Computed values

[r2SCAN+D3(BJ)-ATM] N8 Sc5 Y3 [Pm], neutral scandium-site vacancy (V_Sc) (site 1 of 5), 32-atom host supercell (remark: doubtful: the moment doesn't fit the electron count, so bands are partly filled on this k-mesh): total spin moment ms of the cell = 2.812 μ_B, maximum spin magnetic moment on a single atom = 0.471 μ_B